NbSbTi [No. 107] | GGA-PBEsol | bulk modulus B 152 GPa